Computed values

According to r²SCAN, CaNi2Zn3 (space group P6/mmm) has a density of 6.36 g/cc, an energy relative to the most stable decomposition products of -37 meV atom⁻¹, an E_coh per atom of 2.94 eV per atom and a DOS(EF) of 0.50 per eV per atom.
At the LDA level, Zn3BeSe4 (space group P-43m) shows a density of 5.35 g/cc and an energy relative to the most stable decomposition products of 15 meV atom⁻¹.
At the r²SCAN+U level, Mg2Fe2Ti2VO4(PO4)5 (space group P1) shows a density of 3.17 g/cc and an energy relative to the most stable decomposition products of 12 meV atom⁻¹.
At the r²SCAN+rVV10 level, Zn2GeTe4 (space group #121) shows a density of 5.60 g/cc, an energy relative to the most stable decomposition products of 17 meV atom⁻¹ and an E_coh per atom of 2.80 eV per atom.
At the r²SCAN level, Ba3Sc2O6 (space group #139) shows a density of 5.39 g/cc and an E_coh per atom of 6.16 eV per atom.
At the r²SCAN level, Mg2Pd8Sb (space group #12) shows a density of 9.85 g/cc, an energy relative to the most stable decomposition products of 25 meV atom⁻¹, an E_coh per atom of 3.99 eV per atom and a DOS(EF) of 0.36 per eV per atom.
According to r²SCAN, Zr2Zn2Al (space group #139) has a density of 6.37 g/cc, an energy relative to the most stable decomposition products of 91 meV atom⁻¹, an E_coh per atom of 3.94 eV per atom and a DOS(EF) of 0.51 per eV per atom.
According to r²SCAN, Sc2GeO5 (space group #15) has a density of 4.04 g/cc, an energy relative to the most stable decomposition products of 44 meV atom⁻¹ and an E_coh per atom of 6.34 eV per atom.
At the r²SCAN level, Fe8Al (space group R-3) shows a density of 7.36 g/cc, an energy relative to the most stable decomposition products of 1 meV atom⁻¹, an E_coh per atom of 4.64 eV per atom and a DOS(EF) of 0.50 per eV per atom.
At the optB86b-vdW level, SnGe2As3 (space group C2/m) shows a density of 5.44 g/cc, an energy relative to the most stable decomposition products of 38 meV atom⁻¹ and a DOS(EF) of 0.01 per eV per atom.
According to r²SCAN+rVV10, CuTlAs (space group #129) has a density of 8.92 g/cc, an energy relative to the most stable decomposition products of 11 meV atom⁻¹, an E_coh per atom of 3.20 eV per atom and a DOS(EF) of 0.38 per eV per atom.
According to LDA, TiTe5 (space group Cmcm) has a density of 6.41 g/cc, an energy relative to the most stable decomposition products of 10 meV atom⁻¹ and a DOS(EF) of 0.23 per eV per atom.
According to r²SCAN, InAl2P3 (space group #9) has a density of 3.29 g/cc, an energy relative to the most stable decomposition products of 3 meV atom⁻¹ and an E_coh per atom of 3.92 eV per atom.
At the rev-vdW-DF2 level, AlAsO3 (space group R-3) shows a density of 3.92 g/cc and an energy relative to the most stable decomposition products of 6 meV atom⁻¹.
According to r²SCAN+rVV10, Pd2AuBi (space group Fm-3m) has a density of 14.33 g/cc, an energy relative to the most stable decomposition products of 19 meV atom⁻¹, an E_coh per atom of 4.02 eV per atom and a DOS(EF) of 0.32 per eV per atom.
At the r²SCAN level, MgGa2SnAs4 (space group #121) shows a density of 4.81 g/cc, an energy relative to the most stable decomposition products of 23 meV atom⁻¹ and an E_coh per atom of 3.18 eV per atom.
According to r²SCAN, monoclinic aluminum niobate has a density of 4.33 g/cc, an energy relative to the most stable decomposition products of -27 meV atom⁻¹ and an E_coh per atom of 6.64 eV per atom.
According to r²SCAN, AgSi29N40 (space group #6) has a density of 3.33 g/cc and an E_coh per atom of 5.84 eV per atom.
According to PBEsol, TaCo3Ga2 (space group #164) has a density of 11.16 g/cc, an energy relative to the most stable decomposition products of 18 meV atom⁻¹ and a DOS(EF) of 0.26 per eV per atom.
At the r²SCAN level, NiAs2O6 (space group #162) shows a density of 5.79 g/cc, an energy relative to the most stable decomposition products of -47 meV atom⁻¹ and an E_coh per atom of 4.36 eV per atom.
At the r²SCAN level, rock-salt praseodymium nitride (space group #225) shows a density of 7.25 g/cc. When it is measured, the density is 7.49 g/cm³ (X-ray density).
According to r²SCAN, BaHfN2 (space group #129) has a density of 7.97 g/cc, an energy relative to the most stable decomposition products of -115 meV atom⁻¹ and an E_coh per atom of 6.07 eV per atom.
At the r²SCAN+rVV10 level, ordered InGe0.5Si0.5Se3 (space group #157) shows a density of 5.28 g/cc, an energy relative to the most stable decomposition products of 0 meV atom⁻¹ and an E_coh per atom of 3.61 eV per atom.
According to r²SCAN, vanadium (space group #229) (without spin polarization) has a density of 6.38 g/cc, an E_coh per atom of 4.67 eV per atom and a DOS(EF) of 1.67 per eV per atom. Measurements on V (Im-3m) find a cohesive energy of 514.2 kJ/mol (enthalpy of atomisation). Measurements on V (cubic, Im-3m) find a density of 6110 kg/m³ (298 K).
According to r²SCAN+rVV10, SrGeSe2 (space group #14) has a density of 4.71 g/cc, an energy relative to the most stable decomposition products of 90 meV atom⁻¹ and an E_coh per atom of 4.10 eV per atom.
At the r²SCAN+rVV10 level, BaInBi (space group Pnma) shows a density of 7.10 g/cc, an E_coh per atom of 3.19 eV per atom and a DOS(EF) of 0.22 per eV per atom.
According to r²SCAN, CaLu2O4 (space group Cmcm) has a density of 8.08 g/cc, an energy relative to the most stable decomposition products of 44 meV atom⁻¹ and an E_coh per atom of 6.79 eV per atom. When CaLu2O4 (CaFe2O4 type, Pnma) is measured, the density is 8.09 g/cm³ (single crystal, X-ray diffraction).
According to r²SCAN, orthorhombic ruthenium ditelluride (without spin polarization) has a density of 8.53 g/cc and an E_coh per atom of 4.01 eV per atom. When RuTe2 (pyrite, Pa-3) is measured, the density is 9.066 g/cm³.
According to r²SCAN+rVV10, KLi6TaO6 (space group R-3m) has a density of 4.30 g/cc, an energy relative to the most stable decomposition products of -32 meV atom⁻¹ and an E_coh per atom of 5.00 eV per atom.
According to r²SCAN+U, LiV4O10 (space group P-1) has a density of 3.30 g/cc and an energy relative to the most stable decomposition products of 28 meV atom⁻¹.
At the r²SCAN level, Sr3CoON2 (space group #123) shows a density of 4.78 g/cc, an energy relative to the most stable decomposition products of 8 meV atom⁻¹ and an E_coh per atom of 4.55 eV per atom.
According to r²SCAN, Sr3LaV3O10 (space group #123) has a density of 5.71 g/cc, an energy relative to the most stable decomposition products of 16 meV atom⁻¹, an E_coh per atom of 6.16 eV per atom and a DOS(EF) of 0.26 per eV per atom.